Simulation summary

A C atom (bonded to H, O and 2 C; one of 4 alike) of intact adsorbed Hf(OiPr)4 on bare Mo(110) (coverage 0.65 per nm²) was studied in r2SCAN ΔSCF on r2SCAN+rVV10 geometries (remark: its lab check passed, but had no case like this), where its C 1s core-level binding energy (CLBE, Fermi-level reference, aligned to one measured peak) equals 286.39 eV.

Within PBEsol ΔSCF on r2SCAN+rVV10 geometries, a C atom (in C3H9Si; bonded to 3 H and Si, and to Cu of the surface) of reacted SiMe3Cl (split into C3H9Si (on Cu and O) and Cl (on Cu)) on bare Cu2O(111) (coverage 0.81 per nm²) (remark: its lab check passed, but had no case like this; another termination may be more stable; the surface is metastable, as it has a lower form; includes a rearrangement of the slab; other products may be lower) is found to have a C 1s binding energy (referenced to the vacuum level of the adsorbate-free surface, calibrated to one measured line) of 289.68 eV.

A C atom (bonded to 3 C and Ru; one of 2 alike) of intact adsorbed Ru(EtCp)2 on monoclinic HfO2(001) after fluorination, with 7.6 F atoms/nm² in bridge sites (coverage 0.95 per nm²) was studied in PBEsol ΔSCF on r2SCAN+rVV10 geometries (remark: its lab check passed, but had no case like this; one of several forms of this termination; the surface is metastable, as it has a lower form), where its C 1s binding energy (referenced to the vacuum level of the adsorbate-free surface, calibrated to one measured line) equals 290.12 eV.

Within r2SCAN ΔSCF on r2SCAN+rVV10 geometries, a C atom (in a molecule with no bond to the surface; bonded to H, 2 C and Hf; one of 8 alike) of intact adsorbed Hf(MeCp)2Me(OMe) on hydroxylated α-Al2O3(0001) (15.3 bridging OH/nm²) (coverage 0.73 per nm²) (remark: its lab check passed, but had no case like this) is found to have a C 1s binding energy (referenced to the vacuum level of the adsorbate-free surface, calibrated to one measured line) of 289.03 eV.

Within HSE06 ΔSCF on r2SCAN+rVV10 geometries, a C atom (bonded to 3 H and Si; one of 3 alike) of intact adsorbed SiHMe3 on p(2×2) asymmetric-dimer reconstruction of clean Ge(100) (coverage 0.78 per nm²) (remark: its lab check passed, but had no case like this) is found to have a C 1s binding energy (referenced to the vacuum level of the adsorbate-free surface, calibrated to one measured line) of 289.18 eV.

A C atom (bonded to O and 2 C, and to Ru of the surface; C-O 1.30 Å, C-C 1.46 to 1.49 Å, C-surface Ru 2.48 Å) of intact adsorbed Ru(acac)3 on clean Ru(0001) surface (coverage 0.63 per nm²) was studied in r2SCAN ΔSCF on r2SCAN+rVV10 geometries (remark: its lab check passed, but had no case like this; partly dissociated, with a bond stretched by over 18%), where its C 1s core-level binding energy (CLBE, Fermi-level reference, aligned to one measured peak) equals 285.98 eV.

Within r2SCAN ΔSCF on r2SCAN+rVV10 geometries, a C atom (bonded to 2 H, and to O and Si of the surface) of intact adsorbed CH2 on α-quartz SiO2(0001) surface at a geminal hydroxyl coverage of 9.7 nm⁻² (coverage 0.70 per nm²) (remark: its lab check passed, but had no case like this; at best metastable, as a reacted form is lower) is found to have a C 1s binding energy (referenced to the vacuum level of the adsorbate-free surface, calibrated to one measured line) of 291.55 eV.

Within PBEsol ΔSCF on r2SCAN+rVV10 geometries, a C atom (bonded to 2 H, N and C; C-N 1.48 Å, C-C 1.52 Å) of intact adsorbed Hf(NEtMe)4 on clean (111) facet of bixbyite-structured In2O3 (coverage 0.56 per nm²) (remark: its lab check passed, but had no case like this) is found to have a C 1s binding energy (referenced to the vacuum level of the adsorbate-free surface, calibrated to one measured line) of 291.11 eV.

A C atom (in CHO2; bonded to H and 2 O) of reacted HCOOH (split into CHO2 (on Y) and H (on O)) on bare bixbyite Y2O3(111) (coverage 0.52 per nm²) was studied in PBEsol ΔSCF on r2SCAN+rVV10 geometries (remark: its lab check passed, but had no case like this; other products may be lower; less sure, as electrons probably drifted into a level that the hole pulls down), where its C 1s binding energy (referenced to the vacuum level of the adsorbate-free surface, calibrated to one measured line) equals 293.30 eV.

A C atom (in C4H10O2Sb; bonded to 2 H, O and C; one of 2 alike) of the adsorbed product of the step N-H* + Sb(OEt)3 → N-Sb(OEt)2* + EtOH on (0001) surface of β-Si3N4 with NH2 and NH coverages of 6.0 and 6.0 nm⁻² (coverage 0.67 per nm²) was studied in HSE06 ΔSCF on r2SCAN+rVV10 geometries (remark: its lab check passed, but had no case like this; the product may have lower forms; less sure, as electrons probably drifted into a level that the hole pulls down), where its C 1s binding energy (referenced to the vacuum level of the adsorbate-free surface, calibrated to one measured line) equals 290.11 eV.

Within r2SCAN ΔSCF on r2SCAN+rVV10 geometries, a C atom (in C5H13InNO; bonded to 2 H, N and C) of the adsorbed product of the step O-InMe(dmp)* + H2O → O-In(OH)(dmp)* + CH4 (earlier: InMe2(dmp) binds at O-H and loses Me as CH4; dmp = 3-dimethylaminopropyl) on hydroxyl-terminated wurtzite ZnO(0001) with bridging OH at a surface density of 5.6 nm⁻² (coverage 0.92 per nm²) (remark: its lab check passed, but had no case like this; the slab has an unscreened polarization field; the slab's own field lowers the top's lines by roughly 0.2 eV against the substrate's; the product may have lower forms) is found to have a C 1s binding energy (referenced to the vacuum level of the adsorbate-free surface, calibrated to one measured line) of 289.52 eV.

A C atom (in C7H9; bonded to H and 2 C, and to Ir of the surface; one of 2 alike) of the adsorbed product of the step Ru(EtCp)2 → Ru(EtCp)* + EtCp* on p(2×2)-O/Ir(111) (0.25 ML, fcc hollow) (coverage 0.98 per nm²) was studied in r2SCAN ΔSCF on r2SCAN+rVV10 geometries (remark: its lab check passed, but had no case like this; the product may have lower forms), where its C 1s core-level binding energy (CLBE, Fermi-level reference, aligned to one measured peak) equals 283.65 eV.

A C atom (in C8H19N2Ta; bonded to 3 H and C; one of 5 alike) of the adsorbed product of the step O-H* + O-Ta(NtBu)(NEt2)2* → (O)2Ta(NtBu)(NEt2)* + HNEt2 (earlier: Ta(NtBu)(NEt2)3 binds at O-H and loses NEt2 as HNEt2) on a-InGaZnO4 (6.9 OH/nm²) (coverage 0.86 per nm²) was studied in PBEsol ΔSCF on r2SCAN+rVV10 geometries (remark: its lab check passed, but had no case like this; one small patch, and a learned potential made the glass; the surface is metastable, as it has a lower form; the product may have lower forms), where its C 1s binding energy (referenced to the vacuum level of the adsorbate-free surface, calibrated to one measured line) equals 288.88 eV.

A C atom (in C2H5; bonded to 3 H and C) of the adsorbed product of the step ZnEt* → Zn* + Et* (earlier: ZnEt2 dissociates at its bond to Et) on clean (-111)-oriented monoclinic ZrO2 surface (coverage 0.75 per nm²) was studied in r2SCAN ΔSCF on r2SCAN+rVV10 geometries (remark: its lab check passed, but had no case like this; the product may have lower forms), where its C 1s binding energy (referenced to the vacuum level of the adsorbate-free surface, calibrated to one measured line) equals 289.36 eV.

Within RPBE ΔSCF on r2SCAN+rVV10 geometries, a C atom (bonded to 3 H and N; C-N 1.44 Å) of intact adsorbed SiH(NMe2)3 on clean C54-TiSi2(001) (coverage 0.64 per nm²) (remark: its lab check passed, but had no case like this; the thin slab distorts; the surface is metastable, as it has a lower form) is found to have a C 1s core-level binding energy (CLBE, Fermi-level reference, aligned to one measured peak) of 286.25 eV.

A C atom (in C6H18N3Ti; bonded to 3 H and N; C-N 1.47 Å; one of 5 alike) of the adsorbed product of the step Ti(NMe2)4 → Ti(NMe2)3* + NMe2* on bare AlN(10-10) (coverage 1.08 per nm²) was studied in PBEsol ΔSCF on r2SCAN+rVV10 geometries (remark: its lab check passed, but had no case like this; the product may have lower forms), where its C 1s binding energy (referenced to the vacuum level of the adsorbate-free surface, calibrated to one measured line) equals 290.76 eV.